First-principles data

| crystal | case | method | remark | length of the Br–Ti bond [angstrom] | height above the topmost non-hydrogen atom of the adsorbate-free surface [angstrom] |
|---|---|---|---|---|---|
| hydroxylated (001) face of anatase-phase TiO₂ bearing 4.7 terminal OH groups per square nanometer | Br atom (in Br2HOTi; bonded to Ti; one of 2 alike) of the adsorbed product of the step O-TiBr3* + H2O → O-TiBr2(OH)* + HBr (earlier: TiBr4 binds at O-H and loses Br as HBr), coverage 0.78 per nm² | r²SCAN+rVV10 | the real surface's full reconstruction is left out; the product may have lower forms | 2.36 | 2.2 |